| compound | symmetry | case | theory | remark | result |
|---|---|---|---|---|---|
| marcasite FeTe2 | Pnnm | Au on Fe's site | r2SCAN, against HSE06's band edges | - | energy separation between the deepest defect level and the nearest band edge 0.46 eV |
| Mg₂Ti₃O₈ | #186 | interstitial Ga atom | r2SCAN, against HSE06's band edges | - | energy separation between the deepest defect level and the nearest band edge 0.84 eV |
| K₆HgS₄ | #186 | P substituting for S | r2SCAN+rVV10, against HSE06's band edges | - | energy separation between the deepest defect level and the nearest band edge 1.04 eV; donor ionisation energy (EC − ED) 1.71 eV; EA − EV of the dopant 1.62 eV |
| Cu₂CdGeTe₂Se₂ | #5 | interstitial H atom | r2SCAN+rVV10, against HSE06's band edges | - | energy separation between the deepest defect level and the nearest band edge 0.23 eV; donor ionisation energy (EC − ED) 0.23 eV; acceptor level position above Ev 0.56 eV; ΔE_form(H_i, q = +1) at the VBM 1.29 eV |
| Cu2MoO4 | Fddd | Ti on Mo's site | r2SCAN, against HSE06's band edges | - | energy separation between the deepest defect level and the nearest band edge 1.14 eV |
| Ag₂HgGeTeSe₃ | #8 | interstitial Co atom | r2SCAN+rVV10, against HSE06's band edges | - | energy separation between the deepest defect level and the nearest band edge 0.07 eV |
| La₃Al₅O₁₂ | #230 | interstitial Cd atom | r2SCAN, against HSE06's band edges | - | energy separation between the deepest defect level and the nearest band edge 1.22 eV |
| Re₃Se₇Br₇ | #159 | As substituting for Se | r2SCAN+rVV10, against HSE06's band edges | - | energy separation between the deepest defect level and the nearest band edge 0.73 eV; donor ionisation energy (EC − ED) 1.83 eV; acceptor level position above Ev 0.73 eV; defect capture barrier Eb (classical) 1.81 eV; E_peak of the acceptor emission 1.19 eV |
| ordered In₀.₈₇₅Ga₀.₁₂₅P | #216 | interstitial H atom | r2SCAN+rVV10, against HSE06's band edges | - | energy separation between the deepest defect level and the nearest band edge 0.22 eV; donor ionisation energy (EC − ED) 0.22 eV; acceptor level position above Ev 1.18 eV; ΔE_form(H_i, q = +1) at the VBM 0.82 eV |
| Zn2GaO2N | Cmc21 | interstitial Cu | r2SCAN, against HSE06's band edges | - | energy separation between the deepest defect level and the nearest band edge 0.55 eV |
| In₆SnBr₈ | #148 | Cd substituting for In | r2SCAN+rVV10, against HSE06's band edges | - | energy separation between the deepest defect level and the nearest band edge 1.20 eV; donor ionisation energy (EC − ED) 1.20 eV; EA − EV of the dopant 1.60 eV |
| tricalcium disilicate | #14 | Na substituting for Ca | r2SCAN, against HSE06's band edges | - | energy separation between the deepest defect level and the nearest band edge 1.57 eV; acceptor level position above Ev 1.57 eV; defect capture barrier Eb (classical) 1.74 eV; E_peak of the acceptor emission 3.16 eV |
| Ag₂HgSiTe₄ | #121 | Pd substituting for Ag | r2SCAN+rVV10, against HSE06's band edges | - | energy separation between the deepest defect level and the nearest band edge 0.16 eV; donor ionisation energy (EC − ED) 0.59 eV; acceptor level position above Ev 0.51 eV; defect capture barrier Eb (classical) 0.34 eV; E_peak of the acceptor emission 0.40 eV |
| niobium iron antimonide | #216 | Zr substituting for Nb | a hydrogen-like model (on r2SCAN+rVV10's band mass) | a hydrogen-like estimate | energy separation between the deepest defect level and the nearest band edge 0.01 eV; acceptor level position above Ev 0.01 eV |
| MgCdGe₂As₄ | #82 | interstitial H atom | r2SCAN+rVV10, against HSE06's band edges | - | energy separation between the deepest defect level and the nearest band edge 0.21 eV; donor ionisation energy (EC − ED) 0.21 eV; acceptor level position above Ev 0.91 eV; ΔE_form(H_i, q = +1) at the VBM 0.92 eV |
| N2O | Pnma | interstitial H | r2SCAN+rVV10, against HSE06's band edges | relaxed again to a volume 9% smaller than its try's | energy separation between the deepest defect level and the nearest band edge 2.09 eV; donor ionisation energy (EC − ED) 5.58 eV; acceptor level position above Ev 5.80 eV; ΔE_form(H_i, q = +1) at the VBM -0.59 eV |